DFT results

| compound | space group | case | theory | remark | smallest-magnitude principal value of the ¹⁷O hyperfine tensor [MHz] | principal component of A(¹⁷O) with the second-largest magnitude [MHz] | ¹⁷O A-tensor eigenvalue of largest magnitude [MHz] | core contribution to the ¹⁷O Fermi contact term [MHz] |
|---|---|---|---|---|---|---|---|---|
| wurtzite ZnO | P63mc | Pt on Zn's site, charge +2, spin 1, about C3v symmetry, nucleus: O with 4 Zn at 1.94 to 1.98 Å, 4.97 Å from the atom with the most spin, mean of 6 alike | HSE06 | the ground state is unsure | -0.63 | -0.64 | -3.11 | 0.62 |
| monoclinic Ga2O3 | - | substitutional Al impurity at the Ga site next to a native O interstitial, charge +1, spin 1/2, on the Ga site with 6 O at a mean 2.00 Å, about C1 symmetry, nucleus: O with 1 O at 1.31 Å and 2 Ga at 2.06 Å, part of the defect, 1.31 Å from the atom with the most spin | HSE06 | - | 30.5 | 34.6 | -194 | 62.0 |
| α-quartz SiO2 | - | native O interstitial, charge -1, spin 1/2, about C1 symmetry, nucleus: O with 2 Si at 1.60 Å, 2.73 Å from the atom with the most spin | HSE06 | - | -4.92 | -4.97 | -10.2 | 1.11 |
| HfO2 | Pca21 | vacancy on the Hf sublattice, charge -1, spin 1/2, about C1 symmetry, nucleus: O with 1 O at 1.32 Å and 2 Hf at 2.26 to 2.39 Å, 1.32 Å from the atom with the most spin | HSE06 | the state is in doubt; the electron may be partly the host's own | 18.1 | 22.7 | -156 | 46.9 |
| alpha-Al2O3 | R-3c | interstitial C, charge +1, spin 1/2, about C1 symmetry, nucleus: O with 4 Al at 1.86 to 2.00 Å, 2.4 Å from the atom with the most spin | HSE06 | this charge is never the stable one | -24.3 | -24.4 | -48.3 | 5.84 |
| bixbyite In2O3 | - | substitutional Ge impurity at the In site next to a substitutional N impurity at the O site, charge +3, spin 1/2, on the In site with 6 O at a mean 2.19 Å, about C1 symmetry, nucleus: O with 1 N at 1.35 Å and 2 In at 2.30 to 2.33 Å, 1.35 Å from the atom with the most spin | HSE06 | - | 14.9 | 18.4 | -103 | 31.9 |
| zircon-type ZrSiO4 | - | vacancy on the Zr sublattice, charge +1, spin 1/2, about C1 symmetry, nucleus: O with 1 Si at 1.70 Å and 1 Zr at 2.38 Å, with the most spin | HSE06 | the state is in doubt | 88.6 | 92.2 | -303 | 110 |
| cubic Y2O3 | - | vacancy on the Y sublattice, charge +2, spin 3/2, on the Y site with 6 O at a mean 2.28 Å, about C2 symmetry, nucleus: O with 3 Y at 2.28 to 2.40 Å, with the most spin, mean of 2 alike | HSE06 | the state is in doubt; the ground state is unsure | 28.6 | 29.1 | -99.2 | 35.9 |
| alpha-quartz GeO2 | - | vacancy on the O sublattice next to a H interstitial, charge 0, spin 1/2, about C1 symmetry, nucleus: O with 2 Ge at 1.72 to 1.81 Å, 1.81 Å from the atom with the most spin | HSE06 | this charge is never the stable one | -25.9 | -26.7 | -60.6 | 8.88 |
| InGaZnO4 | P2/m | W on In's site next to a vacancy of In, Ga and Zn ordered in rows, charge +2, spin 1, on the In site with 6 O at a mean 2.19 Å and the In site with 6 O at a mean 2.19 Å, about C2 symmetry, nucleus: O with 2 Ga at 1.87 to 2.20 Å and 2 Zn at 1.97 Å, 2.94 Å from the atom with the most spin, mean of 2 alike | HSE06 | - | 0.40 | 0.55 | -6.47 | 1.84 |
| anatase TiO2 | I41/amd | substitutional N impurity at the O site next to a H interstitial, charge +1, spin 1/2, about Cs symmetry, nucleus: O with 3 Ti at 1.92 to 2.05 Å, 2.55 Å from the atom with the most spin, mean of 2 alike | HSE06 | this charge is never the stable one | -5.47 | -5.95 | -32.4 | 7.45 |
| monoclinic ZrO2 | P21/c | substitutional N impurity at the O site next to a H interstitial, charge +1, spin 1/2, on the O site with 3 Zr at a mean 2.09 Å, about C1 symmetry, nucleus: O with 3 Zr at 2.05 to 2.20 Å, 2.64 Å from the atom with the most spin | HSE06 | this charge is never the stable one | -7.40 | -7.73 | -39.8 | 8.92 |